crystal & functional & remark & result \\
\hline
MnAs(10-10)/CaSe(100) interface & r2SCAN+rVV10 & - & shortest distance across 2.98 Å; interface dipole 0.759 eV \\
BL Ta$_2$Te$_3$ & r2SCAN+rVV10 & this method failed a lab check: work of separation & work of separation 0.349 J/m² \\